Calculated properties

formula & space group & system & functional & remark & result \\
\hline
tetragonal Ca$_{7}$PbO$_{4}$Po$_{4}$ & I$\bar{4}$2m & - & r2SCAN meta-GGA & - & mean electron mass 0.43 electron masses \\
monoclinic MgCu$_{2}$SiSe$_{3}$Te(010) slab & Cm & 8.2 Å thick & DFT (PBEsol) & - & ionization potential 5.5 eV \\
trigonal HfTi$_{3}$Bi$_{2}$P$_{2}$ & P3m1 & - & DFT (PBEsol) & - & lowest optical phonon at the zone centre (negative if imaginary) 70.89 cm⁻¹ \\
tetragonal BaAu$_{3}$Si & I4mm & Pt substituting for Au (9-fold site), 1 out of 15 & HISS & - & density of states within about 0.4 eV of the Fermi level 0.329 states/eV per atom \\
trigonal Mg$_{3}$Pt$_{2}$PdGa$_{3}$ & P31m & neutral missing Pt atom, supercell of 27 atoms & r2SCAN+D3(BJ)-ATM & - & density of states within about 0.4 eV of the Fermi level 0.314 states/eV per atom \\
trigonal CdHg$_{2}$ZnS$_{4}$(11$\bar{2}$0) slab & P3m1 & 10.1 Å thick & r2SCAN meta-GGA & - & ionization potential 6.0 eV \\
monoclinic YS$_{2}$ & P2$_{1}$/c & - & TM & doubtful: the gap is so narrow that the bands may be inverted & hole mass (harmonic mean over directions) 0.304 m_e \\
tetragonal CaPtIn$_{6}$ & P4/mmm & - & DFT (PBEsol) & - & density of states within about 0.4 eV of the Fermi level 0.326 states/eV per atom \\
monoclinic CuIrS$_{2}$(001) slab & C2/m & 12.2 Å thick & HSE06 hybrid DFT & - & ionization potential 5.5 eV \\
monoclinic InGa$_{5}$Bi$_{6}$ & C2/m & - & DFT (PBEsol) & - & energy of mixing from InBi and GaBi in the P4/mmm structure 3.361 meV/atom \\
trigonal WMo$_{2}$AlN$_{4}$ & P3m1 & neutral missing Mo atom (site 1 of 2), 32-atom supercell, referenced to the pure elements & r2SCAN meta-GGA & - & defect formation energy 0.9 eV \\
cubic Ca$_{2}$SiGeO$_{6}$ & Fm$\bar{3}$m & - & HISS & - & volume 10 Å³ per atom \\